DFT results

Task: estimate the DFT code (r2SCAN) result for BAs with 25% BP, doped with 10^16.7 cm⁻³ Ge, grown at 825 °C with anion share 0 and 10^0 bar of hydrogen, annealed at 600 °C.
Answer: log₁₀ of the free-hole density n_h in cm⁻³ 16.66 and thermodynamic supersaturation -0.380 eV

Q: What does VASP (PBEsol with hybrid band edges) give for CdTe, doped with 10^17.5 cm⁻³ P and 10^16.3 cm⁻³ In, grown at 480 °C with anion share 0.3?
A: The log₁₀ of the free-hole density n_h in cm⁻³ is 17.05, the log10 of the solid solubility limit in atoms/cm³ is 16.75 and the thermodynamic supersaturation is 0.211 eV.

Q: What does VASP (PBEsol with hybrid band edges) give for Na-doped SnSe (10^20.15 cm⁻³) grown at 700 °C with an anion share of 1?
A: The log₁₀ of the free-hole density n_h in cm⁻³ is 20.17, the log10 of the compensating charge density in e/cm³ is 16.78 and the thermodynamic supersaturation is -0.140 eV.

Q: What does our DFT code (r2SCAN) give for ZnSe–ZnTe alloy (50% ZnTe) doped with P to 10^17.9 cm⁻³ and grown at 750 °C at anion share 0.55?
A: The log₁₀ of the free-hole density n_h in cm⁻³ is 17.59, the log10 of the solid solubility limit in atoms/cm³ is 18.88 and the thermodynamic supersaturation is -0.372 eV.